DFT results

Q: What does rev-vdW-DF2 give for the reaction WO(OH)Cl2* → WOCl2* + OH* on Si-terminated tetragonal WSi2(112) (remark: the surface itself rearranges)?
A: The tungsten-oxygen distance in the activated complex (bond being broken) is 2.84 angstrom, the ν_imag of the transition state (magnitude, slab frozen) is 91 cm-1, the net QTAIM charge on the adsorbate in the transition state is -2.21 e and the ZPE(TS) − ZPE(reactant state) is -0.03 eV.